Within DFT-HSE06, La2BN3 [P21/c] is found to have a computed band gap of 2.17 eV.
Within DFT-HSE06, SnHf3Cd3Mg5O16 [P1] is found to have a computed band gap of 4.45 eV.